Computed values

At the HSE06 with independent particles level, 2H-SnS2 [No. 164] (wavelength: 662) shows an absorption coefficient at 662 nm on HSE06's bands of 0 per μm and an electronic permittivity by independent particles on HSE06's bands of 6.90. Experiment gives SnS2 (P-3m1) an electronic permittivity of 5.7 (along c, infrared reflectivity).